First-principles data

We ran GW (G0W0 from PBE) on Y2SSe2 (P-6m2) and found that its calculated smallest direct gap is 2.844 eV.